Task: estimate the r²SCAN+D3(BJ) result for a sheet of 2H-NbTe2 (1 layer).
Answer: average nearest-neighbor distance 2.804 Å, z_max − z_min of the atomic positions 3.646 Å and length of lattice vector a 3.691 Å